Formula & Case & Method & Result \\
\hline
defect-free freestanding 1H-WS$_{2}$ monolayer with one Ne atom on it & at the top of the permeation barrier & r²SCAN+rVV10 & distance from the midplane of the sheet 0.65 angstrom; net Bader charge of neon -0.12 e; nearest-neighbor distance from guest Ne to sheet W 2.17 angstrom; aperture expansion (mean in-plane nearest-neighbor displacement away from the guest) 0.26 angstrom; maximum atomic displacement in the sheet 0.31 angstrom; membrane deformation energy 2.83 eV \\
one copper atom on a free-standing graphene sheet with a single carbon vacancy & at the top of the penetration barrier & r²SCAN+rVV10 & distance from the sheet's mid-plane 0.00 angstrom; net Bader charge of Cu 0.70 e; local magnetic moment on the Cu atom from Hirshfeld partitioning 0.06 Bohr magnetons; net magnetic moment (spin) 1 Bohr magnetons; nearest-neighbour Cu–C distance 1.72 angstrom; deformation energy, E$_{def}$, of the 2D sheet 1.81 eV \\